Computed values

pristine Cu(111), Cl atom (bonded to 2 Al) of intact adsorbed Al2Cl6, areal coverage of 1.14 per square nanometer by RPBE ΔSCF on r2SCAN+rVV10 geometries (remark: not checked against measurements; partly dissociated, with a bond stretched by over 18%; at best metastable, as a reacted form is lower) => shift in Cl 2p3/2 core ionisation energy (binding energy plus adsorbate-free surface work function) relative to chlorine attached to 2 Al in Al$_{2}$Cl$_{6}$ gas -2.72 eV
amorphous InGaO_x (In/Ga = 1/1), O atom (bonded to 2 In and 2 Ga at 1.95 to 2.28 Å), sample 5, generated by quenching, no defect introduced by r2SCAN with semicore states (remark: such values missed their lab check; a learned potential made the glass) => ¹⁷O quadrupole coupling C_Q (eQV_zz/h) 1.91 MHz
Hf(C$_{2}$H$_{5}$)$_{2}$F$_{2}$ + Zn(C$_{2}$H$_{5}$)$_{2}$ → Hf(C$_{2}$H$_{5}$)$_{3}$F + Zn(C$_{2}$H$_{5}$)F (gas-phase ligand exchange) by collision-limit rate theory on PW6B95-D3(BJ)//ωB97X-D3(BJ) (remark: not checked against measurements; no saddle was found, and the real rate may be far lower; one step's saddle wasn't found in DFT) => log10 of an upper limit on the rate constant (cm³ molecule⁻¹ s⁻¹) at 100 °C in the high-pressure limit -26.8, log10 of an upper limit on the rate constant (cm³ molecule⁻¹ s⁻¹) at 200 °C in the high-pressure limit -23.3, log10 of an upper limit on the rate constant (cm³ molecule⁻¹ s⁻¹) at 300 °C in the high-pressure limit -20.9, log10 of an upper limit on the rate constant (cm³ molecule⁻¹ s⁻¹) at 400 °C in the high-pressure limit -19.2
the aqueous cleavage of the Si-Ge bond of Si(GeH3)(OH)2-GeH3 (a cluster model of SiGe) by F⁻, 4 further explicit waters, etchant at 1 mol/L, associative path by ωB97M-V/SMD//B3LYP-D4 (remark: this method missed its lab check) => free energy of the product complex with respect to the isolated reactants at 25 °C -72.5 kJ/mol
pristine NiAl(110), ordered monolayer of the amine C4H11N (R-NH2 → RNH2*, R = butyl), 4.33 molecules per square nanometre, with 1 in the computational cell by rev-vdW-DF2 (remark: not checked against measurements) => SAM formation energy per molecule vs the unfunctionalized surface and gas-phase precursor (negative if exothermic) -1.04 eV, SAM formation energy per area vs the unfunctionalized surface and gas-phase precursor (favorable when negative) -4.5 eV/nm², φ (uncoated substrate) 4.96 eV
the reaction Ni(CH2CHCH2)Cp(g) + SiCl4(g) + 3 H2(g) → NiSi(s) + CpH(g) + CH3CHCH2(g) + 4 HCl(g) by optB88-vdW//rev-vdW-DF2 (remark: this method missed its lab check, putting depositions too far uphill) => ΔE$_{el}$ for the reaction 1.20 eV, free energy change of the reaction at 200 °C, 1 bar of each gas 0.37 eV, free energy change of the reaction at 300 °C, 1 bar of each gas 0.17 eV, free energy change of the reaction at 400 °C, 1 bar of each gas -0.03 eV
one-third dissociated H$_{2}$S monolayer on zinc-blende ZnS(110) (one molecule per surface Zn, fragments SH and H), band of the antisymmetric deformation of CH3 bonded to Si (6 modes per cell) at the reacting site after the step S-H* + SiMe3(NMe2) → S-SiMe3* + HNMe2, lateral cell size 1.2 nm² by r2SCAN+rVV10 (remark: the product may have lower forms) => ω$_{harm}$ (intensity-weighted mean) 1434 cm^-1, vibrational wavenumber in the harmonic approximation with hydrogen exchanged for deuterium 1036 cm^-1
Ni on Si's site near the interface of pseudomorphic Si0.75Ge0.25 on Si(001), 2.1 Å into the Si0.75Ge0.25 from interface 1, at a site bonded to 4 Si by r²SCAN (remark: one site in one model) => thermodynamic charge-state transition energy (0/-1) from the valence band top of Si$_{0.75}$Ge$_{0.25}$ 0.27 eV